Simulation summary

A (001) slab of cubic Zr3Al2O (P4_132) (d_slab = 3.7 Å) was studied in DFT-LDA (remark: doubtful: it includes the strain energy of another functional's geometry), where its surface energy σ equals 2.21 J m-2.
A (11-20) slab of rhombohedral TiMoC (R3m) (d_slab = 7.5 Å) was studied in r²SCAN+SOC, where its surface energy σ equals 3.17 J m-2.
A (100) slab of orthorhombic In4GeS3 (Pmmn) (d_slab = 8.3 Å) was studied in r²SCAN+rVV10, where its surface energy σ equals 0.51 J m-2.
Within DFT (PBEsol), the (10-10) surface of LuRhSn (P-62m) (13.0 Å film) is found to have a surface energy σ of 1.56 J m-2.
A (100) slab of tetragonal SrAg2GaS4 (I-42m) (d_slab = 13.5 Å) was studied in r²SCAN+D3(BJ) (remark: doubtful: it includes the strain energy of another functional's geometry), where its surface energy σ equals 0.64 J m-2.
A (010) slab of monoclinic Pb3CdSeTe3 (Cm) (d_slab = 6.6 Å) was studied in DFT (r2SCAN), where its surface energy σ equals 0.41 J m-2.
A (100) slab of tetragonal TiV3 (P4/nmm) (d_slab = 6.0 Å) was studied in DFT (PBEsol), where its surface energy σ equals 2.55 J m-2.
Within r²SCAN+SOC, a (110) slab of tetragonal Ta3Ru2Al (P4/mmm) (d_slab = 4.2 Å) (remark: doubtful: it includes the strain energy of another functional's geometry) is found to have a surface energy σ of 2.37 J m-2.
A (001) slab of monoclinic Sr4O3F2 (C2/m) (d_slab = 15.3 Å) was studied in PBEsol+D3, where its surface energy σ equals 0.52 J m-2.
Within r²SCAN+SOC, a (110) slab of orthorhombic YPt2Ge (Pnma) (d_slab = 7.6 Å) is found to have a surface energy σ of 1.30 J m-2.
Within r²SCAN+SOC, a (010) slab of monoclinic AlBiS2 (P2/c) (d_slab = 10.5 Å) (remark: doubtful: it includes the strain energy of another functional's geometry) is found to have a surface energy σ of 0.46 J m-2.
Within PET-MAD-S 1.6 (machine-learned potential), a (001) slab of monoclinic Sr2Pd2In3 (C2/m) (d_slab = 13.9 Å) is found to have a surface energy σ of 0.93 J m-2.
Within optB86b-vdW, a (010) slab of orthorhombic Ag3GaAl2 (Pmmn) (d_slab = 17.5 Å) (remark: doubtful: it includes the strain energy of another functional's geometry) is found to have a surface energy σ of 1.12 J m-2.
A (11-20) slab of hexagonal YPtP (P-6m2) (d_slab = 10.2 Å) was studied in DFT (r2SCAN), where its surface energy σ equals 1.51 J m-2.
A (100) slab of monoclinic FePd2Ni6 (C2/m) (d_slab = 10.2 Å) was studied in rev-vdW-DF2 (remark: doubtful: it includes the strain energy of another functional's geometry), where its surface energy σ equals 2.61 J m-2.
Within hybrid DFT (HSE06), a (010) slab of monoclinic SrCuInSe3 (P2_1/m) (d_slab = 10.1 Å) is found to have a surface energy σ of 0.41 J m-2.
Within DFT (r2SCAN), a (0001) slab of rhombohedral CaIrO3 (R-3) (d_slab = 14.5 Å) is found to have a surface energy σ of 0.76 J m-2.
Within HSEsol, a (110) slab of monoclinic Cs2ZrCl4Br2 (C2/m) (d_slab = 12.7 Å) (remark: doubtful: it includes the strain energy of another functional's geometry) is found to have a surface energy σ of 0.10 J m-2.
The (001) surface of CrRh2Te4 (C2/m) (5.9 Å film) was studied in DFT (r2SCAN) (remark: doubtful: it includes the strain energy of another functional's geometry), where its surface energy σ equals 1.07 J m-2.
The (010) surface of MgBe2Se3 (Cc) (5.8 Å film) was studied in DFT (r2SCAN), where its surface energy σ equals 0.55 J m-2.
Within r²SCAN+rVV10, a (11-20) slab of trigonal BaAlSnH (P3m1) (d_slab = 4.6 Å) (remark: doubtful: it includes the strain energy of another functional's geometry) is found to have a surface energy σ of 0.87 J m-2.
A (11-20) slab of trigonal Ag2Al7 (P-31m) (d_slab = 5.1 Å) was studied in DFT (r2SCAN), where its surface energy σ equals 0.86 J m-2.
Within PET-OMAD-S (machine-learned potential), a (100) slab of tetragonal In4AlP5 (I-4m2) (d_slab = 8.2 Å) is found to have a surface energy σ of 0.74 J m-2.
A (001) slab of orthorhombic Ca3TaN3 (Cmcm) (d_slab = 10.2 Å) was studied in BLYP (remark: doubtful: it includes the strain energy of another functional's geometry), where its surface energy σ equals 0.72 J m-2.
Within DFT-LDA, a (11-20) slab of hexagonal Hf2CSi (P6_3/mmc) (d_slab = 8.1 Å) (remark: doubtful: it includes the strain energy of another functional's geometry) is found to have a surface energy σ of 2.51 J m-2.
Within WC, a (100) slab of monoclinic FeBi2F8 (C2/m) (d_slab = 9.3 Å) (remark: doubtful: it includes the strain energy of another functional's geometry) is found to have a surface energy σ of 1.15 J m-2.
The (001) surface of CuSn2 (Pnma) (5.9 Å film) was studied in DFT (PBEsol), where its surface energy σ equals 0.47 J m-2.
A (001) slab of tetragonal Sc2TiNbGe2 (P-4m2) (d_slab = 7.3 Å) was studied in DFT (PBEsol), where its surface energy σ equals 1.10 J m-2.
A (10-10) slab of hexagonal YNiIn (P-62m) (d_slab = 19.1 Å) was studied in WC (remark: doubtful: it includes the strain energy of another functional's geometry), where its surface energy σ equals 1.67 J m-2.
A (11-20) slab of rhombohedral Ca2AsI (R-3m) (d_slab = 6.5 Å) was studied in DFT (r2SCAN), where its surface energy σ equals 0.79 J m-2.
A (001) slab of orthorhombic CeSI (Pbca) (d_slab = 3.7 Å) was studied in optPBE-vdW (remark: doubtful: it includes the strain energy of another functional's geometry), where its surface energy σ equals 0.58 J m-2.
A (010) slab of monoclinic BaSbAs (P2_1/m) (d_slab = 10.7 Å) was studied in hybrid DFT (HSE06) (remark: doubtful: it includes the strain energy of another functional's geometry), where its surface energy σ equals 0.49 J m-2.